Simulation summary

1. VSnPt2S8 (space group P3m1): LDA (remark: doubtful: it includes the strain energy of another functional's geometry) formation energy from the elements -0.66 eV atom⁻¹
2. Pd2Ru3Sc6 (space group Immm, no. 71): PET-OMat-S (machine-learned potential) formation energy from the elements -0.62 eV atom⁻¹
3. Au2NaRb3As2 (space group Pm, no. 6): GGA-PBEsol formation energy from the elements -0.43 eV atom⁻¹
4. Ti3InN (space group Pm-3m): RPA@r2SCAN formation energy from the elements -0.88 eV atom⁻¹
5. W3VMn8 (space group P3m1): WC (remark: doubtful: it includes the strain energy of another functional's geometry) formation energy from the elements -0.14 eV atom⁻¹
6. AgLaSb (space group P63/mmc, no. 194): PET-OMat-S (machine-learned potential) formation energy from the elements -0.78 eV atom⁻¹
7. Co4Pt5In (space group P4/mmm): r²SCAN formation energy from the elements -0.16 eV atom⁻¹
8. In2B4N5P (space group P3m1, no. 156): rev-vdW-DF2 formation energy from the elements -0.20 eV atom⁻¹
9. Ta3MoW2C3 (space group P3m1): MACE-MPA-0 (machine-learned potential) formation energy from the elements -0.37 eV atom⁻¹
10. Sn2InTe4 (space group P2/m): r2SCAN+SOC (remark: doubtful: it includes the strain energy of another functional's geometry) formation energy from the elements -0.24 eV atom⁻¹
11. SrCuSi (space group P63/mmc): PET-OMat-S (machine-learned potential) formation energy from the elements -0.33 eV atom⁻¹
12. B3AlNAs3 (space group P3m1, no. 156): r²SCAN formation energy from the elements 0.26 eV atom⁻¹
13. In2Ni4Ir2C (space group P4/mmm, no. 123): GGA-PBEsol formation energy from the elements -0.10 eV atom⁻¹
14. Bi2LaHg2Ag (space group P-3m1, no. 164): HSE (remark: doubtful: it includes the strain energy of another functional's geometry) formation energy from the elements -0.34 eV atom⁻¹
15. CdAgCuGeSe2Te2 (space group P1, no. 1): LDA (remark: doubtful: it includes the strain energy of another functional's geometry) formation energy from the elements -0.09 eV atom⁻¹
16. Rh3TiZr2 (space group Immm, no. 71): r²SCAN formation energy from the elements -0.89 eV atom⁻¹
17. Ni2PtFe6 (space group P-3m1, no. 164): HSE formation energy from the elements -0.12 eV atom⁻¹
18. In3YLa2S6 (space group C2/m, no. 12): GGA-PBEsol formation energy from the elements -1.41 eV atom⁻¹
19. InAlPBi (space group P3m1, no. 156): r²SCAN formation energy from the elements -0.11 eV atom⁻¹
20. RuGe2 (space group Cmce, no. 64): PET-OMat-S (machine-learned potential) formation energy from the elements -0.12 eV atom⁻¹
21. HfCo2Ni2Ga3 (space group P-4m2): GGA-PBEsol formation energy from the elements -0.43 eV atom⁻¹
22. GaIn4Mg4 (space group Cm, no. 8): r²SCAN formation energy from the elements -0.07 eV atom⁻¹
23. Y4PdAu2Zn (space group R-3m): MACE-MPA-0 (machine-learned potential) formation energy from the elements -0.75 eV atom⁻¹
24. PbMn16Ge (space group C2/m, no. 12): r2SCAN-L (remark: doubtful: it includes the strain energy of another functional's geometry) formation energy from the elements 0.25 eV atom⁻¹